| formula | case | method | remark | energy change on moving the solute from a substitutional site in bulk NiSi2 to the segregation site [eV] |
|---|---|---|---|---|
| Cu occupying a Ni site at the coincidence-site-lattice Σ5 (310)[001] symmetric tilt boundary in fluorite NiSi2 | Ni-site substitution at the site of greatest compression, GB area per solute 0.92 nm² | DFT (r2SCAN) | not checked against measurements | -0.32 |